Formula	Symmetry	Case	Theory	Remark	Result	expt.
bixbyite In2O3	Ia-3	-	DFT (LDA)	doubtful: it includes the strain energy of another functional's geometry	E_f -1.91 eV per atom	formation enthalpy = -221.3 kcal/mol, or -1.919 eV/atom (298 K)
YZrCo2(110) surface	P4/mmm, No. 123	9.0 Å film	HSE12s	-	near-Fermi-level density of states (DOS, window half-width ≈ 0.2 eV) 0.461 states/eV per atom	-
BaRhPtIn2	P4/nmm, No. 129	-	DFT-r2SCAN	-	lattice constant a 4.692 Å; unit-cell parameter c 10.89 Å	-
FeCoNi6	Fm-3m, No. 225	-	DFT-PBEsol	-	bulk modulus B 232 GPa	-